Calculated properties

## a free-standing (110) film of 6 cation layers cut from tetragonal (P42/nmc) HfO2, indexed on a 3.6 × 3.6 × 5.2 Å cell, with 2 NH3 taken up on each face per 26 Å² cell
HSE06 on r2SCAN+rVV10 geometries results
remark: not checked against measurements; the film left that phase as it relaxed, and what it became depends on the search; the phase may yet survive in DFT; sensitive to the arrangement of H; the k-mesh can miss a band edge
mean ionization potential (IP) of the top and bottom surfaces: 4.47 eV

## a free-standing (100) film of 4 cation layers cut from polar orthorhombic (Pca21) ZrO2, polar axis c, with 2 H2O taken up on each face per 26 Å² cell
r2SCAN+rVV10 results
remark: not checked against measurements; sensitive to the arrangement of H; the k-mesh can miss a band edge
mean ionization potential (IP) of the top and bottom surfaces: 6.46 eV
electron affinity χ (two-surface average): 1.82 eV
computed band-gap energy (counting any surface states): 4.64 eV

## a free-standing (211) film of 4 cation layers cut from antipolar orthorhombic (Pbca) Hf0.5Zr0.5O2, indexed on a 10.0 × 5.2 × 5.1 Å cell, Hf and Zr in alternate planes, bare
one-shot HSE06 on r2SCAN+rVV10 orbitals and geometries results
remark: this method missed its lab check; the k-mesh can miss a band edge
ionization energy from the bulk VBM at the surface with the higher vacuum level: 8.26 eV
IE from the bulk valence band edge (lower-E_vac face): 8.23 eV